Within rev-vdW-DF2, Al(N(CH3)3) adsorbed on Ru(0001) is found to have a closest Al(ads)–Ru(surf) contact of 2.45 Å, an intra-adsorbate Al–N bond length of 2.02 Å and an intra-adsorbate C–N bond length of 1.49 Å.